First-principles data

compound & symmetry & functional & average QTAIM charge of Pb [e] & average QTAIM charge of Se [e] & average QTAIM charge of O [e] \\
\hline
Pb2O(SeO4) & C2/m & r²SCAN & 1.45 & 2.94 & -1.17 \\